Computed values

DFT-r2SCAN run on Au8InSn2 (C2/m) finished: DOS within ~0.4 eV of E_F = 0.317 states/eV per atom
DFT-PBEsol run on CoFeAs4 (P2/m) finished: DOS within ~0.4 eV of E_F = 0.378 states/eV per atom, degree of spin polarisation around E_F = 15.73 %, highest spin moment of any atom = 0.271 μB
DFT-HSE06 run on Ni6Pt3Co5 (P3m1), Cu-on-Ni substitution (CuNi) (site 6 of 6), 16.7% Cu-doped finished: DOS within ~0.4 eV of E_F = 0.411 states/eV per atom, degree of spin polarisation around E_F = -38.39 %, net spin magnetic moment per cell = 15.33 μB, highest spin moment of any atom = 2.313 μB
DFT-r2SCAN run on Ir4La2SbAs3 (P-4m2), neutral antisite Sb on the As sublattice (SbAs) (5-fold site), supercell size: 30 atoms finished: DOS within ~0.4 eV of E_F = 0.487 states/eV per atom
HISS run on ordered Sn0.5Ge0.4375Si0.0625 (P1), P-on-Ge substitution (PGe) (site 6 of 7), substituted fraction x = 1/14 finished: DOS within ~0.4 eV of E_F = 0.095 states/eV per atom
r2SCAN+SOC run on SrMg6Sn2 (P4/mmm) finished: DOS within ~0.4 eV of E_F = 0.333 states/eV per atom
DFT-HSE06 run on MoTaHf2Si2 (Pmn2_1), neutral Hf vacancy (VHf) (9-fold site), supercell size: 24 atoms finished: DOS within ~0.4 eV of E_F = 0.347 states/eV per atom
AM05 run on O3-type sodium titanium disulfide finished: DOS within ~0.4 eV of E_F = 0.604 states/eV per atom
N12 run on PtAs (P-3m1), neutral As vacancy (VAs), supercell size: 36 atoms finished: DOS within ~0.4 eV of E_F = 0.430 states/eV per atom
DFT-r2SCAN run on NiCo3Ru2 (Pm) finished: DOS within ~0.4 eV of E_F = 1.017 states/eV per atom, degree of spin polarisation around E_F = -27.23 %, highest spin moment of any atom = 1.984 μB
DFT-PBEsol run on AlNb3C2N2 (P3m1), neutral N vacancy (VN) (next to 1 Al and 3 Nb), supercell size: 32 atoms finished: DOS within ~0.4 eV of E_F = 0.431 states/eV per atom
r2SCAN+rVV10 run on Al2Fe3Ge (P6_3/mmc), Ru-on-Fe substitution (RuFe), substituted fraction x = 1/18 finished: DOS within ~0.4 eV of E_F = 0.471 states/eV per atom, degree of spin polarisation around E_F = -21.31 %, net spin magnetic moment per cell = 32.72 μB, highest spin moment of any atom = 2.175 μB
DFT-r2SCAN run on Mg3ZrAu2 (Pmc21), neutral Zr-on-Mg antisite (next to 5 Au, 4 Mg and 4 Zr), 24-atom cell finished: DOS within ~0.4 eV of E_F = 0.542 states/eV per atom
r2SCAN+SOC run on In3Sr5 (Fmmm), Zr-on-Sr substitution (ZrSr) (8-fold site), substituted fraction x = 1/20 finished: DOS within ~0.4 eV of E_F = 0.938 states/eV per atom
r2SCAN+SOC run on Mg2Pt3Pd8 (P-1), neutral Pt-on-Pd antisite (next to 2 Mg, 8 Pd and 2 Pt), 26-atom cell finished: DOS within ~0.4 eV of E_F = 0.992 states/eV per atom
DFT-r2SCAN run on GaAlNAs (P2221), neutral Ga vacancy, 32-atom cell finished: DOS within ~0.4 eV of E_F = 0.165 states/eV per atom